Simulation summary

InN (indium nitride), -1% uniaxial strain along [0001]
functional: DFT-PBEsol
elastic Debye temperature θD: 371.9 K
measured: unstrained InN (wurtzite, P63mc): Debye temperature = 660 K (calorimetric, calorimetry)